Mo2CH in I41/amd by DFT (r2SCAN) -> density 8.84 g/cm³, energy above competing phases 79 meV/atom, cohesive energy 5.38 eV/atom, states at Fermi level 0.42 per eV per atom
Ti5N4S in R-3m by DFT-PBEsol -> density 5.28 g/cm³, states at Fermi level 0.58 per eV per atom
Ba2ScPaO6 in R-3 by r²SCAN+rVV10 -> density 6.95 g/cm³, energy above competing phases -80 meV/atom, cohesive energy 6.97 eV/atom
Li2PtH2 in I4/mmm by DFT (r2SCAN) -> density 7.08 g/cm³, energy above competing phases -28 meV/atom, cohesive energy 3.25 eV/atom, states at Fermi level 0.08 per eV per atom
Sb2TeSe2 in R-3m by r²SCAN+rVV10 -> density 6.07 g/cm³, cohesive energy 2.89 eV/atom
ScCu2Ge2 in I4/mmm by DFT (r2SCAN) -> density 6.72 g/cm³, energy above competing phases 47 meV/atom, states at Fermi level 0.21 per eV per atom
Nb2CN in P-6m2 by DFT-PBEsol -> density 8.03 g/cm³, states at Fermi level 0.50 per eV per atom
Li3Pd2Ag in P-3m1 by DFT (r2SCAN) -> density 6.51 g/cm³, energy above competing phases 31 meV/atom, cohesive energy 2.94 eV/atom, states at Fermi level 0.27 per eV per atom